Calculated properties

With DFT-PBE, we obtain for VTiO4 (010) (space group Cmmm, no. 65) (9.9 Å thick film) a net spin moment of 0.17 μ_B/atom.
Calculations on InGaSe2 (space group R3m) with PBE+D3(BJ) yield a lowest zone-center optical phonon frequency (negative if imaginary) of 44.22 cm-1.
Calculations on Al3GaN4 (space group Pm) with DFT-PBE yield a density ρ of 3.931 g/cm^3, an average distance from each atom to its closest neighbor of 1.908 Å, a cell length a of 5.082 Å, a lattice parameter b of 3.150 Å, a c-axis lattice parameter of 5.454 Å and an angle between the a and c axes of the conventional cell of 90.04 °.
Calculations on NbFeS4 (space group P-6m2, no. 187) with vdW-DF-cx yield a N(E) within ~0.4 eV of EF of 0.637 states/eV per atom, a DOS spin polarization near EF of -13.79 % and a largest local spin magnetic moment μ_spin of 1.629 μ_B.